{"compound": "gas-phase dissociative electron attachment e⁻ + MnCp(CO)2(CNMe) → Mn(CO)2(CNMe) + Cp⁻", "system": "CNMe: methyl isocyanide", "method": "r2SCAN-D4//ωB97X-D3(BJ)", "remark": "not checked against measurements; the double hybrid and the other functionals disagree", "thermochemical threshold energy at 0 K [eV]": 2.94}
{"compound": "gas-phase dissociative electron attachment e⁻ + LaH(iPr)2 → LaH(iPr)⁻ (rearranged) + iPr", "method": "PBE0-D3(BJ)//ωB97X-D3(BJ)", "remark": "not checked against measurements", "thermochemical threshold energy at 0 K [eV]": 1.83}
{"compound": "gas-phase dissociative electron attachment e⁻ + ZrF3(NMe2) → ZrF3 + NMe2⁻", "method": "CCSD(T)//ωB97X-D3(BJ)", "remark": "not checked against measurements", "thermochemical threshold energy at 0 K [eV]": 3.45}
{"compound": "gas-phase dissociative ionization e⁻ + CoCp(NH3) → Co(NH3) + Cp⁺ + 2 e⁻", "method": "CCSD(T)//ωB97X-D3(BJ)", "remark": "not checked against measurements; a large triples correction; a ground state's spin is unsure", "thermochemical threshold energy at 0 K [eV]": 12.34}
{"compound": "gas-phase dissociative ionization e⁻ + Co(acac)(C4H6) → Co(C4H6)⁺ + acac + 2 e⁻", "system": "acac: acetylacetonato, ligand: butadiene", "method": "B2GP-PLYP-D3(BJ)//ωB97X-D3(BJ)", "remark": "not checked against measurements", "thermochemical threshold energy at 0 K [eV]": 10.21}
{"compound": "gas-phase dissociative ionization e⁻ + Co(CO)(NO)(PMe3) → Co(CO)(PMe3)⁺ + NO + 2 e⁻", "method": "ωB97M-V//ωB97X-D3(BJ)", "remark": "not checked against measurements; spin-contaminated", "thermochemical threshold energy at 0 K [eV]": 7.13}
{"compound": "dissociative electron capture by gaseous ZrCl3(NiPr2) to give ZrCl2(NiPr2) + Cl⁻", "method": "PBE0-D3(BJ)//ωB97X-D3(BJ)", "remark": "not checked against measurements", "thermochemical threshold energy at 0 K [eV]": 1.54}
{"compound": "the gas-phase dissociative electron attachment e⁻ + Ni(OH)(dmap) → Ni(OH)⁻ + dmap", "system": "dmap: 1-dimethylamino-2-propoxo", "method": "r2SCAN-D4//ωB97X-D3(BJ)", "remark": "not checked against measurements; a ground state's spin is unsure", "thermochemical threshold energy at 0 K [eV]": 3.29}